DFT results

GGA-PBEsol run on Ba2ZnO3 (Cmc21, orthorhombic) finished: static dielectric constant = 23.9
SevenNet-l3i5 (machine-learned potential) run on Rb2NaLiSe2 (P-4m2) finished: bulk modulus = 20 GPa
HSE run on wurtzite MgTe (remark: doubtful: it includes the strain energy of another functional's geometry) finished: energy relative to the zinc blende structure = -1.43 meV/atom
r²SCAN+rVV10 run on HfW2N2 (Immm, orthorhombic) finished: volume = 11.9 Å³ per atom
GGA-PBEsol run on Sr4SbPBr2 (I-4m2, tetragonal), at 2 GPa (remark: without LO-TO splitting) finished: highest zone-center phonon frequency = 258 cm⁻¹
r²SCAN run on V2TaSn (Cmcm), -2.25% biaxial strain in the (001) plane finished: lowest optical phonon at the zone centre (negative if imaginary) = 87.31 cm⁻¹
GGA-PBEsol run on GeP2 (Pa-3, cubic), at 4 GPa finished: volume = 16.7 Å³ per atom
r²SCAN run on W3Te4 (P63/m, hexagonal), +1.5% uniaxial strain along [1-100] finished: lowest optical phonon at the zone centre (negative if imaginary) = 43.33 cm⁻¹
HSE run on Ba3CaMg2 (P4/mmm, tetragonal) finished: density of states within about 0.4 eV of the Fermi level = 0.946 states/eV per atom
r²SCAN+D3(BJ)-ATM run on H2GaCl5 (P1, triclinic) finished: mean electron effective mass = 0.86 electron masses
LDA run on W3Ru (Immm, orthorhombic) finished: theoretical band gap = 0.00 eV
HSE run on RbIn2ClBr2 (I4/mmm, tetragonal) finished: volume = 37.5 Å³ per atom